hydroxylated monoclinic ZrO2(001), with 7.5 bridging OH per nm², after replacing 5.6 OH per nm² by Br, reaction OH(surface) + 1/2 Br2(g) → Br(surface) + 1/2 O2(g) + 1/2 H2(g), 1.07 nm² cell by r²SCAN+rVV10 (remark: not checked against measurements) => mean energy change of the reaction on going from zero to this coverage 1.98 eV
Si₀.₅Ge₀.₅(100), with OH on each dimer's Si and H on its Ge, on alternate sides of the row, reaction O-H* + Si2Cl6 → O-Si(SiCl3)Cl2* + HCl (first ligand exchange; SiCl3 = trichlorosilyl), 1.22 nm² simulation cell by transition-state theory on HSE06-D3(BJ)//r²SCAN+rVV10 (remark: r2SCAN+rVV10 missed its lab check on barriers; one random arrangement of the alloy) => log10 k (s⁻¹) for barrier crossing from the adsorbed state, 300 °C 7.4, log10 k (s⁻¹) for barrier crossing from the adsorbed state, 400 °C 8.1
diamond cubic Si, S_Si-S_Si associate, net magnetization 1 μB (q = +1), 0 μB (q = 0) by HSE06 (remark: depends on the cell's size) => charge-state transition level (+/0) referenced to the VBM 1.03 eV, charge-state transition level (+/0) under the CBM 0.11 eV
hydroxylated (001) surface of anatase TiO₂ with 4.7 terminal OH groups per nm², O atom (in CH3O3S; bonded to S) of the adsorbed product of the step OH* + MeSO3H → O3SMe* + H2O, coverage = 0.78/nm2 by PBEsol ΔSCF on r²SCAN+rVV10 geometries (remark: not checked against measurements; the real surface's full reconstruction is left out; the product may have lower forms) => ΔBE(O 1s) relative to gas-phase MeSO3H (O bonded to S) -1.06 eV
adsorbate-free MgO(100), one impact of a neutral 35 eV Ar atom, 0° incidence, targeted 0.1 Å from the highest atom, which is O, passing 0.09 Å from O level with the top and 0.10 Å from Mg 2.1 Å under the top, 0 K slab by r²SCAN molecular dynamics (remark: the total energy wasn't well conserved; one trajectory, not a mean) => kinetic energy of the remaining atoms at the end of the simulation (219 fs) 9.09 eV, ΔPE at the last time step (219 fs) 12.21 eV, energy transferred to the surrounding solid, modelled by damping, over the full 219 fs trajectory 9.32 eV
4H-SiC, Cd_C, 4H, C(h) site, neutral charge state, 2 unpaired electrons, defect concentration 1×10²⁰ cm⁻³, directionally averaged by PBEsol (partly with r²SCAN force constants) + T-matrix and Boltzmann transport (remark: the same calculation in r2SCAN missed its lab check; leaves out scattering by the defect's spin or reorientation; from a small supercell, whose images affect the defect strongly) => LTC at 300 K with the defect modelled solely by its mass difference ΔM 153 W/mK, lattice thermal conductivity at 300 K with defect scattering from force-constant changes only 158 W/mK
a free-standing (101) film of 6 cation layers cut from tetragonal (P42/nmc) ZrO2, indexed on a 3.6 × 3.6 × 5.2 Å cell, with 2 H2O taken up on each face, doped with 1 Ge for Zr per 45 Å² cell, dopants in the second cation layer by PBEsol on r²SCAN+rVV10 geometries (remark: not checked against measurements) => E_sol (from rutile GeO₂, releasing m-ZrO₂) -0.202 eV per Ge
SiO₂ film on a relaxed Si₀.₂₅Ge₀.₇₅(001) substrate, O atom (bonded to 2 Si at 1.64 to 1.65 Å with an angle of 157°; 3.5 Å from the defect's centre; 1.8 Å into the amorphous SiO2 from the interface) at a Ge dangling bond (backed by two Ge and one Si) (charge 0; spin moment 1 μB; 0.5 Å into the Si0.25Ge0.75 from the interface) in a stack by PBEsol ΔSCF on HSE06 geometries (remark: atoms' shifts narrowly missed their lab check; one small model of the interface; the alloy is an ordered stand-in) => initial-state term of ΔEB(O 1s) relative to the same atom in the defect-free model -0.03 eV, final-state relaxation contribution to the O 1s BE shift vs. the same atom with no defect -0.03 eV